DFT results

transition-state theory on rev-vdW-DF2//r2SCAN+rVV10 predicts that the reaction MoCl5 → MoCl4* + Cl* at a full inhibitor layer of butanethiol (bound by BuSH + OH* → C4H9S* + H2O; 5.7 per nm²) on wurtzite CoO(0001) with 5.7 bridging OH per nm² (a model of cobalt's native oxide) (1.40 nm² cell, gas at 10 Pa) (remark: not checked against measurements; a higher saddle may lie on the way; a surface atom is drawn up, over an unknown barrier; from a constrained structure, not a true saddle; its electronic state is in doubt; the inhibitors move aside, over an unknown barrier; the top is only an upper limit; the top may be a constrained point on the way into the layer; this method nearly closes the oxide's gap; with estimated vibrations) has a log10 of forward reaction events per site per second at 400 °C, disregarding the reverse reaction of -12.2.
transition-state theory on rev-vdW-DF2//r2SCAN+rVV10 gives the reaction Hf(MeCp)2Me2 → Hf(MeCp)2Me* + Me* (Hf(MeCp)2Me2 = dimethylbis(methylcyclopentadienyl)hafnium) on disordered RuO2 layer on Ru(0001), with 3.8 OH per nm² (a model of ruthenium's native oxide) (1.57 nm² cell, gas at 10 Pa) (remark: this method missed its lab check on sticking probabilities; its electronic state is in doubt; no saddle was found; one patch of a glass that a learned potential made) a log10 of forward reaction events per site per second at 250 °C, disregarding the reverse reaction of 4.1.
transition-state theory on HSE06-D3(BJ)//r2SCAN+rVV10 predicts that the reaction HfCl4 → HfCl3* + Cl* at a full inhibitor layer of 1,3-dimethylimidazol-2-ylidene (bound by IMe + H* → C5H9N2*; 0.8 per nm²) on a-HfO2 with an OH site density of 6.7 sites/nm² (lateral cell area 1.19 nm², under 10 Pa of gas) (remark: not checked against measurements; from a constrained structure, not a true saddle; no saddle was found; one patch of a glass that a learned potential made; with estimated vibrations) has a log10 of forward reaction events per site per second at 250 °C, disregarding the reverse reaction of 4.1.
transition-state theory on rev-vdW-DF2//r2SCAN+rVV10 gives the reaction MoCl5 → MoCl4* + Cl* at a full inhibitor layer of acetylacetone (enol) (bound by Hacac + OH* → C5H7O2* + H2O; 3.1 per nm²) on amorphous Ta2O5 with 4.7 OH per nm² (1.27 nm² cell, gas at 10 Pa) (remark: not checked against measurements; from a constrained structure, not a true saddle; one patch of a glass that a learned potential made; other bonds change too; the slab has a lower form; with estimated vibrations) a log10 of forward reaction events per site per second at 400 °C, disregarding the reverse reaction of 1.1.
transition-state theory on optB88-vdW//r2SCAN+rVV10 gives the reaction Mn(EtCp)2 → Mn(EtCp)* + EtCp* (Mn(EtCp)2 = bis(ethylcyclopentadienyl)manganese) on clean TiN(100) (lateral cell area 1.16 nm², under 10 Pa of gas) (remark: r2SCAN+rVV10 missed its lab check on sticking probabilities; a higher saddle may lie on the way; a lower path may exist; a structure isn't fully relaxed; crowded by its periodic images; the adsorbed molecule has a nearly broken bond; the gas's spin state is unsure) a log10 of forward reaction events per site per second at 250 °C, disregarding the reverse reaction of 4.2.
transition-state theory on rev-vdW-DF2//r2SCAN+rVV10 gives the reaction HfCl4 → HfCl3* + Cl* at a full inhibitor layer of trimethoxy(propyl)silane (bound by Si(nPr)(OMe)3 → SiC6H15O3* + ½ H2; 1.4 per nm²) on bare cobalt(0001) (lateral cell area 1.47 nm², under 10 Pa of gas) (remark: not checked against measurements; a higher saddle may lie on the way; no saddle was found; the products lie above the transition state; with estimated vibrations) a log10 of forward reaction events per site per second at 250 °C, disregarding the reverse reaction of 4.1.
transition-state theory on optB88-vdW//r2SCAN+rVV10 gives the reaction MoO2Cl2 → MoO2Cl* + Cl* at a full inhibitor layer of (dimethylamino)dimethyl(3,3,3-trifluoropropyl)silane (bound by SiMe2(C2H4CF3)(NMe2) → SiC7H15NF3* + ½ H2; 2.0 per nm²), less one molecule per cell, on bare molybdenum(110) (lateral cell area 1.54 nm², under 10 Pa of gas) (remark: not checked against measurements; with estimated vibrations) a log10 of forward reaction events per site per second at 400 °C, disregarding the reverse reaction of 4.2.
transition-state theory on ωB97M-V//r2SCAN+rVV10 predicts that the reaction [C2H5O]* + HfCl4 → Cl* + [C2H5O]HfCl3 at a full inhibitor layer of ethanol (bound by EtOH + OH* → C2H5O* + H2O; 3.4 per nm²), less one molecule per cell, on amorphous MoO3 with 4.1 OH per nm² (a model of molybdenum's native oxide) (1.46 nm² cell, gas at 10 Pa) (remark: not checked against measurements; no saddle was found; one patch of a glass that a learned potential made; the products lie above the transition state; with estimated vibrations) has a log10 of forward reaction events per site per second at 250 °C, disregarding the reverse reaction of 4.1.